Calculated properties

When an Al atom (bonded to 3 N, and to 3 O of the surface) of intact adsorbed Al(NMe2)3 on bare α-Al2O3(0001) (coverage 0.73 per nm²) is calculated with PBEsol ΔSCF on r2SCAN+rVV10 geometries (remark: not checked against measurements; partly dissociated, with a bond stretched by over 18%), the core-level Al 2p3/2 binding-energy shift (relative to Al bonded to 3 N in gaseous Al(NMe2)3) is 0.99 eV.
We ran PBEsol ΔSCF on r2SCAN+rVV10 geometries on a surface Al atom (bonded to 3 N, and to Cl of the adsorbate; level with the adsorbate-free surface's top heavy atom; Al-N 1.84 to 1.95 Å, Al-adsorbate Cl 2.20 Å; one of 2 alike) beside intact adsorbed TaCl5 on bare (10$\bar{1}$0) face of AlN (θ = 1.08 nm⁻²) (remark: its lab check passed, but had no case like this; partly dissociated, with a bond stretched by over 18%; at best metastable, as a reacted form is lower) and found that its core-level Al 2p3/2 binding-energy shift (relative to the substrate's own line) is 1.06 eV.